Relaxed structures from a DFT study of N on As's site at the As core of the 30° Shockley partial in BAs (F-43m)

They can include metastable forms and reference structures, such as a clean host or a free molecule. Learned potentials proposed many of the starting structures, and made any amorphous part.

The defect in the dipole's cell (As287B288N, charge -2), relaxed in r2SCAN:
576
Lattice="18.0959 -16.6167 0.8433 17.1672 16.6167 -0.6945 0 0 13.5337" pbc="T T T"
As 10.554 7.944 -0.266
B 12.528 8.633 -0.168
B 24.293 8.704 -0.211
B 14.551 3.078 -0.055
As 14.514 5.159 -0.113
As 20.404 5.192 -0.093
B 16.474 5.856 -0.091
B 22.347 5.902 -0.137
As 16.462 7.932 -0.104
As 22.339 7.976 -0.147
B 18.42 8.624 -0.099
As 12.548 10.718 -0.147
As 18.431 10.697 -0.076
B 14.525 11.398 -0.084
B 20.384 11.387 -0.095
As 18.507 2.416 -0.02
B 20.444 3.119 -0.046
As 14.576 13.474 -0.016
As 20.424 13.458 -0.039
B 16.552 14.167 0.008
As 10.744 -0.447 0.15
As 16.658 -0.353 0.087
B 12.705 0.267 0.094
B 18.589 0.342 0.066
B 22.651 -2.406 0.223
B 10.582 -2.592 0.279
As 24.71 -5.856 0.379
B 9.042 -4.888 0.405
N 9.039 -3.226 0.38
As 26.687 -3.017 0.422
As 7.128 -5.837 0.502
B 26.683 -5.131 0.471
B 5.2 -2.48 0.611
As 5.307 -0.39 0.741
B 28.709 -2.372 0.775
B 3.391 0.333 0.809
As 34.77 -0.355 0.972
B 32.855 0.353 1.019
As 3.563 2.417 1.001
B 5.57 3.085 1.079
As 28.853 -0.291 1.155
As 5.603 5.17 1.156
B 29.112 3.193 1.295
As 29.136 5.244 1.321
B 7.584 5.846 1.318
B 25.252 5.931 1.44
As 25.243 7.985 1.446
B 9.567 8.658 1.39
As 9.622 2.34 1.497
As 27.179 2.529 1.486
As 11.557 5.154 1.496
As 23.323 5.207 1.54
As 13.515 7.939 1.54
As 21.433 2.426 1.645
B 11.585 3.07 1.567
B 23.358 3.137 1.581
As 17.467 5.172 1.61
B 13.522 5.857 1.559
B 19.415 5.868 1.599
As 19.4 7.936 1.587
B 15.481 8.628 1.583
B 21.346 8.631 1.558
As 15.497 10.705 1.609
As 21.348 10.691 1.578
B 17.461 11.394 1.626
B 21.529 0.353 1.728
As 15.564 2.402 1.659
B 17.511 3.101 1.658
As 17.508 13.468 1.688
B 19.469 14.162 1.675
B 17.753 -13.475 1.844
As 13.727 -0.369 1.791
As 19.596 -0.347 1.76
As 25.396 -0.291 1.752
B 9.799 0.296 1.812
B 15.662 0.331 1.762
As 15.793 -14.172 1.853
As 17.799 -11.403 1.906
B 19.763 -10.716 1.923
As 19.78 -8.64 1.949
B 15.864 -7.942 1.944
As 15.845 -5.874 1.932
B 17.792 -5.184 1.921
As 11.816 -3.148 1.919
As 17.74 -3.113 1.87
B 8.204 -2.642 1.857
B 13.772 -2.434 1.853
B 19.688 -2.42 1.868
B 13.913 -10.692 1.957
As 13.917 -8.63 1.974
B 21.745 -7.953 1.991
B 10.007 -7.921 2.043
As 21.737 -5.873 1.973
As 9.992 -5.84 2.045
B 11.94 -5.201 1.994
B 23.699 -5.173 2.035
As 23.665 -3.092 1.965
B 25.618 -2.355 2.021
As 25.696 -8.669 2.139
As 27.678 -5.857 2.208
B 6.119 -5.243 2.216
As 6.199 -3.204 2.212
B 27.165 0.575 2.172
B 29.665 -5.193 2.377
As 8.103 -0.645 2.374
B 6.303 0.282 2.434
As 29.708 -3.112 2.451
B 31.713 -2.439 2.527
As 2.399 -0.361 2.489
B 0.474 0.345 2.542
As 31.902 -0.352 2.696
B 30.026 0.353 2.776
As 6.554 2.355 2.772
As 30.08 2.458 2.925
B 28.162 5.948 3.025
B 8.572 3.017 3.094
B 26.206 3.297 3.137
As 8.575 5.125 3.058
As 26.205 5.304 3.129
As 10.553 7.945 3.118
B 10.551 5.845 3.151
B 22.342 5.88 3.245
As 22.324 7.943 3.236
B 12.527 8.635 3.217
B 24.268 8.637 3.172
As 12.545 10.722 3.24
As 12.617 2.389 3.304
As 24.324 2.465 3.277
B 14.567 3.098 3.328
B 20.446 3.109 3.335
As 14.523 5.171 3.27
As 20.402 5.179 3.289
B 16.479 5.864 3.292
As 16.466 7.937 3.279
B 18.423 8.629 3.283
As 18.434 10.701 3.306
B 14.522 11.4 3.304
B 20.389 11.39 3.286
As 20.445 13.462 3.328
B 18.605 0.34 3.443
B 24.359 0.373 3.389
As 18.509 2.412 3.361
As 14.57 13.477 3.375
B 16.546 14.167 3.398
As 18.708 -14.18 3.521
B 20.688 -13.487 3.544
B 16.735 -2.425 3.54
As 10.832 -0.381 3.536
As 16.668 -0.353 3.462
As 22.474 -0.334 3.457
B 12.76 0.319 3.481
B 14.849 -13.462 3.573
As 14.88 -11.393 3.627
As 20.737 -11.412 3.614
B 16.831 -10.706 3.608
As 16.841 -8.635 3.631
B 18.796 -7.947 3.635
As 18.781 -5.875 3.622
B 14.86 -5.187 3.622
B 20.736 -5.186 3.644
As 14.786 -3.121 3.561
As 20.689 -3.113 3.586
B 10.918 -2.462 3.643
B 22.637 -2.405 3.609
B 22.715 -10.733 3.677
As 10.993 -8.613 3.727
As 22.734 -8.647 3.699
B 12.942 -7.941 3.677
As 12.924 -5.883 3.668
As 9.028 -3.226 3.711
B 24.708 -7.955 3.796
As 24.712 -5.857 3.762
B 9.056 -5.261 3.799
As 26.701 -3.031 3.799
As 7.101 -5.926 3.88
B 26.689 -5.138 3.852
B 5.243 -2.465 3.971
B 27.227 0.571 3.996
B 28.737 -2.389 4.137
As 5.292 -0.376 4.113
B 3.381 0.335 4.198
As 34.754 -0.355 4.378
As 28.984 -0.313 4.416
B 32.83 0.352 4.429
As 3.558 2.422 4.385
B 5.562 3.094 4.454
As 5.599 5.177 4.536
B 29.131 3.204 4.64
As 27.211 2.522 4.715
As 29.141 5.251 4.688
B 7.583 5.848 4.701
B 9.566 8.659 4.775
As 9.627 2.342 4.884
As 11.559 5.157 4.88
As 23.318 5.201 4.933
B 13.526 5.859 4.942
B 25.249 5.923 4.856
As 13.517 7.939 4.923
As 25.241 7.97 4.854
B 21.344 8.624 4.94
As 25.522 -0.276 5.011
As 15.575 2.409 5.041
As 21.427 2.423 5.037
B 11.595 3.074 4.95
B 17.518 3.104 5.041
B 23.351 3.134 4.973
As 17.47 5.175 4.992
B 19.416 5.867 4.981
As 19.398 7.935 4.97
B 15.484 8.628 4.966
As 15.501 10.703 4.991
As 21.347 10.686 4.961
B 17.466 11.393 5.009
B 15.688 0.337 5.144
B 21.509 0.35 5.135
As 17.518 13.466 5.066
B 19.482 14.163 5.055
As 15.786 -14.172 5.244
B 17.749 -13.475 5.232
As 13.767 -0.362 5.171
As 19.585 -0.349 5.161
B 9.821 0.291 5.228
As 17.797 -11.403 5.291
B 13.917 -10.69 5.335
B 19.762 -10.714 5.307
As 19.779 -8.638 5.332
B 15.865 -7.941 5.326
As 15.846 -5.874 5.314
B 17.792 -5.185 5.304
As 11.906 -3.141 5.323
As 17.735 -3.115 5.25
As 23.676 -3.08 5.343
B 13.832 -2.435 5.262
B 19.683 -2.421 5.251
As 13.919 -8.631 5.356
B 21.746 -7.95 5.375
As 21.739 -5.869 5.356
B 11.949 -5.209 5.37
B 23.706 -5.166 5.416
B 25.643 -2.342 5.384
As 25.695 -8.667 5.523
B 10.029 -7.98 5.456
As 10.023 -5.94 5.456
B 8.06 -2.579 5.493
As 27.675 -5.854 5.595
B 6.122 -5.252 5.599
As 6.133 -3.202 5.642
B 29.659 -5.187 5.766
As 29.696 -3.1 5.847
As 8.056 -0.573 5.827
B 6.246 0.322 5.838
B 31.695 -2.431 5.92
As 2.398 -0.36 5.872
B 0.486 0.347 5.922
As 31.806 -0.338 6.109
B 29.855 0.39 6.197
As 6.536 2.383 6.16
As 30.029 2.476 6.316
As 8.575 5.13 6.442
B 28.176 5.91 6.416
B 8.573 3.022 6.479
B 26.266 3.122 6.511
As 26.241 5.205 6.508
B 10.553 5.848 6.535
As 10.555 7.946 6.5
B 22.336 5.881 6.63
As 22.321 7.943 6.621
B 12.53 8.635 6.599
B 24.26 8.646 6.556
As 12.548 10.719 6.62
B 24.508 0.384 6.739
As 12.629 2.396 6.686
As 18.507 2.413 6.747
As 24.345 2.444 6.653
B 14.577 3.102 6.711
B 20.441 3.112 6.72
As 14.527 5.175 6.654
As 20.398 5.181 6.674
B 16.483 5.866 6.676
As 16.467 7.939 6.663
B 18.423 8.628 6.668
As 18.434 10.7 6.692
B 14.527 11.399 6.683
B 20.388 11.388 6.673
As 20.424 13.46 6.729
As 22.553 -0.336 6.819
B 12.798 0.326 6.849
B 18.595 0.341 6.833
As 14.581 13.475 6.752
B 16.561 14.168 6.778
As 18.712 -14.178 6.905
B 20.687 -13.481 6.928
B 16.753 -2.425 6.935
As 10.896 -0.384 6.918
As 16.669 -0.353 6.853
B 14.825 -13.468 6.961
As 14.87 -11.396 7.012
As 20.737 -11.408 6.998
B 16.826 -10.708 6.993
As 16.839 -8.635 7.015
B 18.795 -7.947 7.019
As 18.782 -5.873 7.006
B 14.866 -5.191 7.008
B 20.739 -5.183 7.027
As 14.819 -3.123 6.96
As 20.691 -3.109 6.968
B 10.937 -2.47 7.021
B 22.648 -2.406 6.989
B 22.715 -10.731 7.061
As 11.003 -8.657 7.126
As 22.734 -8.645 7.083
B 12.943 -7.953 7.062
As 12.928 -5.89 7.052
As 24.709 -5.854 7.146
B 24.707 -7.953 7.179
B 9.059 -5.295 7.167
B 26.682 -5.13 7.238
As 9.049 -3.271 7.159
As 26.687 -3.016 7.188
As 7.096 -5.926 7.266
B 5.199 -2.469 7.381
B 28.709 -2.371 7.542
As 5.244 -0.366 7.51
B 3.348 0.346 7.59
As 34.766 -0.354 7.741
B 32.852 0.354 7.787
As 3.551 2.429 7.772
B 5.559 3.102 7.849
As 28.853 -0.29 7.922
As 5.598 5.181 7.923
B 29.112 3.195 8.067
As 29.135 5.246 8.096
B 7.583 5.85 8.086
B 25.251 5.919 8.211
As 25.242 7.967 8.217
B 9.567 8.659 8.157
As 9.646 2.351 8.266
As 27.178 2.53 8.255
B 11.606 3.083 8.332
As 11.564 5.163 8.263
As 23.321 5.199 8.308
B 13.529 5.864 8.325
As 13.518 7.943 8.308
B 21.346 8.627 8.326
As 21.352 10.69 8.347
As 15.575 2.409 8.428
As 21.431 2.423 8.413
B 17.518 3.104 8.427
B 23.357 3.132 8.35
As 17.47 5.175 8.378
B 19.417 5.868 8.367
As 19.4 7.936 8.356
B 15.485 8.631 8.351
As 15.5 10.707 8.376
B 17.465 11.396 8.395
As 19.595 -0.349 8.53
As 25.395 -0.29 8.52
B 15.686 0.337 8.533
B 21.528 0.35 8.497
As 17.52 13.469 8.462
B 19.487 14.164 8.458
As 15.791 -14.171 8.621
B 17.751 -13.474 8.612
As 17.739 -3.115 8.643
B 13.836 -2.437 8.648
B 19.687 -2.421 8.639
As 8.082 -0.579 8.596
As 13.764 -0.364 8.563
B 9.897 0.301 8.587
As 17.798 -11.402 8.673
B 13.914 -10.694 8.726
B 19.762 -10.714 8.692
As 13.917 -8.632 8.744
As 19.778 -8.639 8.716
B 15.864 -7.943 8.713
As 15.847 -5.875 8.701
As 21.736 -5.873 8.741
B 17.794 -5.185 8.69
As 11.912 -3.145 8.711
As 23.663 -3.092 8.731
B 10.03 -7.982 8.837
B 21.744 -7.953 8.759
As 10.024 -5.942 8.84
B 11.95 -5.212 8.751
B 23.699 -5.173 8.802
B 25.617 -2.355 8.788
As 25.695 -8.666 8.906
B 8.086 -2.584 8.898
B 27.164 0.576 8.941
As 27.678 -5.856 8.975
B 6.127 -5.246 8.987
As 6.149 -3.193 9.034
B 29.665 -5.193 9.143
As 29.708 -3.111 9.217
B 6.327 0.308 9.198
B 31.714 -2.439 9.294
As 2.387 -0.359 9.269
B 0.466 0.346 9.314
As 31.902 -0.352 9.464
B 30.025 0.353 9.544
As 6.557 2.374 9.537
As 30.08 2.458 9.696
As 8.578 5.129 9.824
B 28.162 5.948 9.814
B 8.579 3.02 9.861
B 26.206 3.297 9.908
As 26.205 5.304 9.903
B 10.554 5.848 9.918
As 10.554 7.947 9.885
B 24.269 8.637 9.94
As 24.324 2.465 10.046
As 14.525 5.173 10.038
B 22.342 5.88 10.013
As 16.468 7.939 10.047
As 22.325 7.943 10.004
B 12.528 8.636 9.985
As 12.545 10.723 10.007
As 12.621 2.392 10.072
As 18.51 2.412 10.131
B 14.57 3.099 10.096
B 20.446 3.11 10.104
As 20.402 5.18 10.058
B 16.481 5.865 10.06
B 18.425 8.63 10.052
As 18.438 10.704 10.075
B 14.523 11.4 10.071
B 20.394 11.394 10.058
As 14.571 13.476 10.141
As 20.464 13.466 10.128
As 16.669 -0.354 10.24
As 22.474 -0.334 10.226
B 12.767 0.319 10.233
B 18.605 0.34 10.216
B 24.359 0.373 10.158
B 16.547 14.168 10.167
As 18.706 -14.179 10.291
B 14.848 -13.462 10.342
B 20.685 -13.483 10.318
B 16.741 -2.425 10.327
As 10.855 -0.389 10.307
As 14.88 -11.393 10.396
As 20.736 -11.41 10.384
B 16.831 -10.706 10.377
B 22.715 -10.733 10.449
As 16.841 -8.635 10.4
B 12.943 -7.941 10.448
B 18.796 -7.947 10.404
As 12.926 -5.883 10.437
As 18.781 -5.875 10.391
B 14.863 -5.188 10.393
B 20.737 -5.186 10.413
As 14.794 -3.122 10.359
As 20.689 -3.113 10.356
B 10.929 -2.471 10.4
B 22.637 -2.405 10.377
As 10.994 -8.615 10.528
As 22.734 -8.647 10.468
As 24.712 -5.857 10.529
B 9.06 -5.266 10.54
B 24.708 -7.955 10.563
B 26.688 -5.138 10.619
As 9.043 -3.233 10.613
As 26.701 -3.031 10.565
As 7.103 -5.926 10.652
B 5.277 -2.46 10.793
B 27.227 0.571 10.765
B 28.737 -2.389 10.903
As 5.322 -0.37 10.897
B 3.394 0.334 10.957
As 34.752 -0.355 11.149
As 28.984 -0.315 11.183
B 32.829 0.352 11.198
As 3.564 2.419 11.153
B 5.572 3.083 11.234
As 5.604 5.17 11.307
B 29.132 3.201 11.413
As 27.212 2.521 11.484
As 29.143 5.248 11.465
B 7.586 5.847 11.469
B 9.566 8.659 11.542
As 9.625 2.335 11.649
As 11.558 5.154 11.647
B 25.25 5.935 11.627
As 25.242 7.988 11.627
B 11.586 3.069 11.715
B 23.353 3.14 11.742
As 23.321 5.209 11.702
B 13.523 5.857 11.709
B 19.416 5.868 11.749
As 13.516 7.937 11.691
As 19.4 7.936 11.739
B 15.483 8.626 11.734
B 21.346 8.631 11.708
As 21.35 10.691 11.729
As 25.523 -0.276 11.779
As 15.566 2.403 11.812
As 21.429 2.427 11.805
B 17.512 3.101 11.81
As 17.468 5.173 11.761
As 15.5 10.702 11.758
B 17.465 11.393 11.776
As 17.516 13.466 11.835
B 19.477 14.162 11.829
As 19.586 -0.348 11.931
B 15.667 0.332 11.917
B 21.51 0.352 11.904
As 15.787 -14.173 12.012
B 17.749 -13.476 12.002
As 17.739 -3.114 12.027
B 19.686 -2.42 12.024
As 8.062 -0.676 12.024
As 13.733 -0.37 11.952
B 9.833 0.284 11.969
As 17.798 -11.403 12.059
B 13.917 -10.689 12.105
B 19.762 -10.714 12.077
As 13.919 -8.628 12.127
As 19.78 -8.638 12.1
B 21.747 -7.951 12.144
B 15.865 -7.941 12.096
As 15.845 -5.874 12.085
As 21.74 -5.869 12.124
B 11.943 -5.202 12.129
B 17.792 -5.184 12.074
As 11.829 -3.148 12.126
As 23.678 -3.081 12.11
B 13.786 -2.436 12.057
B 23.706 -5.166 12.183
B 25.644 -2.343 12.151
As 25.696 -8.668 12.289
B 10.009 -7.922 12.252
As 9.998 -5.845 12.254
As 27.675 -5.855 12.362
B 6.118 -5.242 12.372
B 29.659 -5.187 12.533
As 6.212 -3.204 12.465
As 29.695 -3.101 12.613
B 8.24 -2.661 12.572
As 2.413 -0.361 12.638
B 6.357 0.279 12.63
B 31.694 -2.432 12.686
B 0.496 0.345 12.688
As 31.806 -0.34 12.877
As 6.564 2.354 12.931
B 29.856 0.387 12.965
As 30.031 2.471 13.084
B 8.574 3.021 13.245
As 8.577 5.127 13.207
B 28.172 5.924 13.184
B 26.267 3.126 13.278
As 26.241 5.211 13.276
B 10.552 5.846 13.302
As 24.347 2.447 13.42
B 24.509 0.385 13.506
As 12.589 2.36 13.456
As 22.556 -0.334 13.586
As 18.717 -14.18 13.671
B 14.826 -13.468 13.728
B 20.693 -13.487 13.696
As 14.798 -3.12 13.729
As 20.696 -3.108 13.736
B 16.741 -2.424 13.703
As 14.872 -11.396 13.78
As 20.74 -11.413 13.765
B 16.827 -10.709 13.76
B 22.718 -10.736 13.83
As 16.84 -8.636 13.783
B 12.939 -7.943 13.83
B 18.797 -7.947 13.787
As 12.916 -5.88 13.821
As 18.783 -5.874 13.773
B 14.857 -5.188 13.776
B 20.74 -5.183 13.794
As 10.994 -8.633 13.895
As 22.736 -8.649 13.851
B 24.708 -7.955 13.946
